First-principles data

Ge_Ga substitutional defect at the interface between NiAl(001) and GaAs(001), at a coverage of 1.56 × 10¹⁴ atoms cm⁻²
functional: HSE06
remark: a coarse k-mesh; an idealized interface; the same calculation in r2SCAN failed its lab check on Si and Ge
change in n-type Schottky barrier height (doped − undoped): -0.42 eV

Mg substituting for Ga at the Pt(001)/GaN(0001) interface, at a coverage of 1.42 × 10¹⁴ atoms cm⁻²
functional: HSE06
remark: a coarse k-mesh; a lone dopant may differ; an idealized interface; the same calculation in r2SCAN failed its lab check on Si and Ge
change in n-type Schottky barrier height (doped − undoped): 0.26 eV

Zr substituting for Ni at the NiSi(001)/Si(001) interface, at a coverage of 1.12 × 10¹⁴ atoms cm⁻²
functional: HSE06
remark: another sort of site lies lower; an idealized interface; the same calculation in r2SCAN failed its lab check
change in n-type Schottky barrier height (doped − undoped): -0.12 eV

Zr substituting for Co at the sevenfold-coordinated CoSi2(001)/Si(001) interface, at a coverage of 1.69 × 10¹⁴ atoms cm⁻²
functional: r2SCAN
remark: another sort of site lies lower; a lone dopant may differ; an idealized interface; this method failed its lab check
change in n-type Schottky barrier height (doped − undoped): -0.28 eV

Si→N substitution at the NiSi(212)/Si(001) junction interface, at a coverage of 1.69 × 10¹⁴ atoms cm⁻²
functional: r2SCAN
remark: another sort of site lies lower; an idealized interface; this method failed its lab check
change in n-type Schottky barrier height (doped − undoped): -0.01 eV

Co substituting for Pt at the PtSi(001)/Si(001) interface, at a coverage of 0.84 × 10¹⁴ atoms cm⁻²
functional: r2SCAN
remark: the Fermi level reaches a band edge; an idealized interface; this method failed its lab check
change in n-type Schottky barrier height (doped − undoped): -0.01 eV

MoSi2(110)/Si(111), Cl interstitial at the interface, at a coverage of 0.49 × 10¹⁴ atoms cm⁻²
functional: r2SCAN
remark: another sort of site lies lower; a nearly equal site gives another shift; an idealized interface; this method failed its lab check
change in n-type Schottky barrier height (doped − undoped): -0.02 eV

Al in place of Si at the interface of Ti3SiC2(0001) on 4H-SiC(0001), 0.76×10¹⁴ per cm²
functional: r2SCAN
remark: an idealized interface; this method failed its lab check on Si and Ge
change in n-type Schottky barrier height (doped − undoped): 0.32 eV

Hf impurity at the Ni site of the NiSi(100)/Si(111) heterointerface, at a coverage of 1.3 × 10¹⁴ atoms cm⁻²
functional: r2SCAN
remark: another sort of site lies lower; an idealized interface; this method failed its lab check
change in n-type Schottky barrier height (doped − undoped): 0.08 eV

Ge→B substitution at the NiGe(101)/Ge(111) junction interface, at a coverage of 1.79 × 10¹⁴ atoms cm⁻²
functional: HSE06
remark: the Fermi level reaches a band edge; a coarse k-mesh; an idealized interface; the same calculation in r2SCAN failed its lab check
change in n-type Schottky barrier height (doped − undoped): 0.28 eV

TiGe2(010)/Ge(001), H interstitial at the interface, at a coverage of 1.24 × 10¹⁴ atoms cm⁻²
functional: HSE06
remark: another sort of site lies lower; an idealized interface; the same calculation in r2SCAN failed its lab check
change in n-type Schottky barrier height (doped − undoped): 0.02 eV

Sn impurity on the Ga site at the Pd(001)/GaAs(001) interface, at a coverage of 0.78 × 10¹⁴ atoms cm⁻²
functional: r2SCAN
remark: an idealized interface; this method failed its lab check on Si and Ge
change in n-type Schottky barrier height (doped − undoped): 0.00 eV